Calculated properties

With SevenNet-0 (machine-learned potential), we obtain for RhCo₂ (P-3m1, No. 164) a bulk modulus of 254 GPa.
Calculations on Cs6InAs3 (P21/m) with DFT (PBE) yield a calculated smallest direct gap of 0.567 eV.